formula  space group  system  method  close anti-site pair energy [eV]
Ba2CaAg2  P4/mbm  Ba and Ca on each other's sites, charge: 0  DFT-r2SCAN  0.14